Calculations on Cd2PtPd3 in P4/mmm with HSEsol yield an atomic volume of 16 A^3/atom.
Calculations on a ZnCu2SiS3Te(010) slab in Cm (11.3 Å thin film) with WC yield a calculated E_gap of 1.5 eV.
With r2SCAN, we obtain for Co10RhIr5 in C222 an E_form of 0.0 eV/atom.
With PBEsol, we obtain for S substituting for F (2-fold site) in PdAgF4 in C2/c (1 in 16) a substitutional energy of 0.7 eV.
With HSE06, we obtain for Te substituting for Se (site 2 of 5) in Zr2Sn2S3Se5 in P3m1 (1 in 20) (remark: doubtful: it includes the strain energy of another functional's geometry) a substitutional energy of 0.8 eV.
With r2SCAN+rVV10, we obtain for Co4LaB4 in P4_2/n an atomic volume of 10 A^3/atom.
With r2SCAN, we obtain for a neutral selenium vacancy (V_Se) (site 2 of 4) in a sheet of Ga3InSe4 (32-atom supercell, referenced to the pure elements) an E_f of 3.3 eV.
Calculations on PdPt2Ti2 in P4/mbm with SCAN+rVV10 yield a density of states N(E) averaged over approximately EF ± 0.4 eV of 0.564 states/eV per atom.
Calculations on a Zn4TiZr5(110) slab in P4/mmm (6.9 Å thin film) with HSE06 yield a calculated E_gap of 0.0 eV.
With PBEsol, we obtain for a neutral nickel vacancy (V_Ni) (next to 4 Al, 4 Cu and 4 Ni) in Al2CuNi3 in Cmmm (periodic cell with 36 atoms) a density of states N(E) averaged over approximately EF ± 0.4 eV of 0.471 states/eV per atom.
With r2SCAN, we obtain for Cu2Fe4Ti5Zr in I4/mmm an atomic volume of 14 A^3/atom.
Calculations on a (110) film of Mg2Sc3Ni2 (about 11 Å thick (on the ordered crystal's own axes), with Li for the outermost Mg) with HSE06 yield a magnetic moment of 0.1 μ_B/atom.